First-principles data

With r2SCAN, we obtain for La2Sn2O7 in P-1 (remark: with a line 85% as strong at 292 cm⁻¹) a position of the strongest Raman peak between 120 and 400 cm⁻¹ of 319 cm^-1.